Computed values

We ran r²SCAN on Sr2ZnGe2O7 [P-421m] and found that its Zn 3d orbital occupancy per atom is 9.9, its mean energy of the filled zinc 3d states measured from the valence band edge is -3.45 eV, its Ge 4s orbital occupancy per atom is 0.5, its mean energy of the filled germanium 4s states measured from the valence band edge is -6.57 eV, its Ge 4p orbital occupancy per atom is 1.0 and its mean energy of the filled germanium 4p states measured from the valence band edge is -3.61 eV.
When Y2SnSe4 [Cmcm] is calculated with r²SCAN+rVV10, the Y 4d orbital occupancy per atom is 1.8, the Sn 5s orbital occupancy per atom is 1.9, the mean energy of the filled tin 5s states measured from the valence band edge is -5.49 eV, the Sn 5p orbital occupancy per atom is 1.5, the Se 4p orbital occupancy per atom is 4.7 and the mean energy of the filled selenium 4p states measured from the valence band edge is -2.38 eV.
We ran r²SCAN on La2BiO5 [C2] and found that its La 5d orbital occupancy per atom is 1.1, its mean energy of the filled lanthanum 5d states measured from the valence band edge is -2.20 eV, its La 4f orbital occupancy per atom is 0.2, its mean energy of the filled lanthanum 4f states measured from the valence band edge is -1.22 eV, its Bi 6s orbital occupancy per atom is 1.4 and its mean energy of the filled bismuth 6s states measured from the valence band edge is -8.45 eV.
We ran r²SCAN on Ti4Pt2Zn5 [P2/m] and found that its Ti 3d orbital occupancy per atom is 3.1, its E_F-referenced center of mass of the occupied Ti 3d partial DOS is -1.66 eV, its Pt 5d orbital occupancy per atom is 9.0, its E_F-referenced center of mass of the occupied Pt 5d partial DOS is -4.12 eV, its Zn 3d orbital occupancy per atom is 10 and its E_F-referenced center of mass of the occupied Zn 3d partial DOS is -7.38 eV.
We ran r²SCAN on LaNiRhGaAs [P4/nmm] and found that its As 4s orbital occupancy per atom is 1.5, its E_F-referenced center of mass of the occupied As 4s partial DOS is -11.64 eV, its As 4p orbital occupancy per atom is 3.7 and its E_F-referenced center of mass of the occupied As 4p partial DOS is -4.00 eV.
When La4Zn3Sn [R-3m] is calculated with r²SCAN, the La 5d orbital occupancy per atom is 2.5, the E_F-referenced center of mass of the occupied La 5d partial DOS is -1.61 eV, the La 4f orbital occupancy per atom is 0.2, the E_F-referenced center of mass of the occupied La 4f partial DOS is -0.99 eV, the Zn 3d orbital occupancy per atom is 9.9 and the E_F-referenced center of mass of the occupied Zn 3d partial DOS is -7.16 eV.
When ScHf5C6 [C2/m] is calculated with r²SCAN, the Sc 3d orbital occupancy per atom is 1.8, the Hf 5d orbital occupancy per atom is 2.8, the C 2p orbital occupancy per atom is 3.3 and the E_F-referenced center of mass of the occupied C 2p partial DOS is -2.26 eV.
We ran r²SCAN on Ti2CoB2 [Cmmm] and found that its Ti 3d orbital occupancy per atom is 2.9, its E_F-referenced center of mass of the occupied Ti 3d partial DOS is -2.29 eV, its Co 3d orbital occupancy per atom is 7.7, its E_F-referenced center of mass of the occupied Co 3d partial DOS is -2.38 eV, its B 2p orbital occupancy per atom is 2.7 and its E_F-referenced center of mass of the occupied B 2p partial DOS is -3.96 eV.
When ZrFeAs [I4/mmm] is calculated with r²SCAN, the As 4p orbital occupancy per atom is 3.8 and the E_F-referenced center of mass of the occupied As 4p partial DOS is -4.73 eV.
When KLi2SbI6 [R-3] is calculated with r²SCAN+rVV10, the K 3p orbital occupancy per atom is 6.0, the mean energy of the filled potassium 3p states measured from the valence band edge is -13.16 eV, the Sb 5s orbital occupancy per atom is 2.0, the mean energy of the filled antimony 5s states measured from the valence band edge is -7.90 eV, the Sb 5p orbital occupancy per atom is 2.4 and the I 5p orbital occupancy per atom is 5.5.
We ran r²SCAN on AlSnS2 [R-3m] and found that its Al 3p orbital occupancy per atom is 1.7, its Sn 5s orbital occupancy per atom is 1.7, its E_F-referenced center of mass of the occupied Sn 5s partial DOS is -6.34 eV, its Sn 5p orbital occupancy per atom is 2.0, its E_F-referenced center of mass of the occupied Sn 5p partial DOS is -3.07 eV and its S 3p orbital occupancy per atom is 4.7.
When MgTiN2 [Pnma] is calculated with r²SCAN, the Ti 3d orbital occupancy per atom is 2.2, the mean energy of the filled titanium 3d states measured from the valence band edge is -3.41 eV, the N 2p orbital occupancy per atom is 4.5 and the mean energy of the filled nitrogen 2p states measured from the valence band edge is -3.02 eV.